Computed values

Task: estimate the r²SCAN+rVV10 result for C18H24CuN2O12 (space group P-1).
Answer: theoretical least direct gap slope with log volume -1.49 eV and hydrostatic bulk modulus 16.9 GPa

Q: What does r²SCAN+rVV10 give for KCa2NpBr8 (space group P2/m)?
A: The distance to the next valence band of its spin is 0.10 eV.

Q: What does r²SCAN+rVV10 give for C4H9FeN2O2S (space group C2/m)?
A: The electrons per atom (filled shells, C 2p) is 3.0, the band centre from the valence band top (filled shells, C 2p) is -4.74 eV, the electrons per atom (filled shells, O 2p) is 3.9, the band centre from the valence band top (filled shells, O 2p) is -6.05 eV, the electrons per atom (filled shells, S 3p) is 4.2 and the band centre from the valence band top (filled shells, S 3p) is -2.98 eV.

Task: estimate the DFT-r2SCAN result for the Nb-W-Mo compound Nb3WMo (space group C2/m).
Answer: interband ε2 (0.5 eV) 82, interband ε2 (0.75 eV) 54, interband ε2 (1 eV) 38, interband ε2 (1.25 eV) 29, interband ε2 (1.5 eV) 27 and interband ε2 (2 eV) 25

Q: What does DFT-r2SCAN give for the yttrium platinum germanide Y3Pt2Ge4 (space group C2/m)?
A: The mean Bader charge (Y) is 1.80 e, the mean Bader charge (Pt) is -1.57 e and the mean Bader charge (Ge) is -0.57 e.

Task: estimate the r²SCAN+rVV10 result for GeSb4S7 (space group P21/m).
Answer: mean Bader basin volume (Ge) 18.9 Å³, mean Bader basin volume (Sb) 21.9 Å³ and mean Bader basin volume (S) 26.5 Å³

Q: What does DFT-r2SCAN give for the Ti-Ta-W compound Ti3Ta4W2 (space group P-1)?
A: The net moment is 0.2 μB/atom.

Task: estimate the DFT-r2SCAN result for the lanthanum palladium copper germanide La2PdCuGe2 (space group P-6m2).
Answer: unscreened plasma energy of free electrons 2.96 eV, least unscreened plasma energy over polarisations 0.87 eV, lowest plasmon 12.79 eV, plasmonic quality −ε1/ε2 at 633 nm 0.38, sunlight absorbed by an opaque piece 47 % and daylight through a 10 nm film 48 %

Q: What does DFT-r2SCAN give for the niobium molybdenum gallium carbide Nb3MoGa2C2 (space group P3m1) (remark: metallic, and in good metals electrons carry most of the heat)?
A: The bulk over shear modulus is 1.76, the longitudinal sound speed is 6.55 km/s, the transverse sound speed is 3.73 km/s, the mean sound speed is 4.14 km/s, the Debye temperature is 510 K and the minimum lattice thermal conductivity is 1.3 W/(m K).

Task: estimate the r²SCAN+rVV10 result for Ba3Si2P4 (space group C2/c).
Answer: field gradient Vzz (Si) 3.03 ×10²¹ V/m² and field gradient's asymmetry (Si) 0.80

Q: What does DFT-r2SCAN give for the Pd-Au-Ga compound Pd5Au2Ga (space group I4/mmm)?
A: The nearest neighbours (Pd–Ga) is 2.69 Å, the nearest neighbours (Pd–Pd) is 2.69 Å and the nearest neighbours (Pd–Au) is 2.85 Å.

Q: What does DFT-r2SCAN give for RhPdSn4 (space group P4/mmm)?
A: The states at Fermi level with spin-orbit coupling is 0.36 per eV per atom.

Q: What does DFT-r2SCAN give for the titanium manganese gallium carbide Ti3MnGa2C2 (space group P3m1)?
A: The states at the Fermi level per eV per atom of its element (Ti 3d) is 0.89, the states at the Fermi level per eV per atom of its element (Mn 3d) is 1.02, the states at the Fermi level per eV per atom of its element (Ga 4s) is 0.021, the states at the Fermi level per eV per atom of its element (Ga 4p) is 0.17 and the states at the Fermi level per eV per atom of its element (C 2p) is 0.14.

Task: estimate the r²SCAN+rVV10 result for Sr3GeSe4 (space group Pmm2).
Answer: hole mass (along a) 0.29 m_e, hole mass (along c) 0.90 m_e and hole mass (along b) 26 m_e

Task: estimate the DFT-r2SCAN result for the Sr-La-Cu compound SrLaCu3 (space group Cmcm).
Answer: colour CIELAB (L*) 80, colour CIELAB (a*) 7, colour CIELAB (b*) 10 and colour CIELAB (C*) 13

Q: What does r²SCAN shifted to the HSE06 gap give for Tl6TeO6 (space group R-3)?
A: The refractive index at long wavelengths is 2.57, the electronic permittivity is 6.60, the refractive index at 589 nm is 2.84, the birefringence at long wavelengths is 0.046, the birefringence at 589 nm is 0.080 and the onset of direct absorption at 1 per μm is 2.67 eV.